Simulation summary

* K2Ca2SbP (space group P4mm): r2SCAN+rVV10 conduction-band effective mass parallel to the ab plane 1.1 m0, me* along c 0.50 m0
* CsKSiSe3 (space group C2/m): r2SCAN+rVV10 electron effective mass at 19° from [101] 0.64 m0, conduction-band effective mass along b 0.76 m0, electron effective mass at 3° from [10−1] 3.2 m0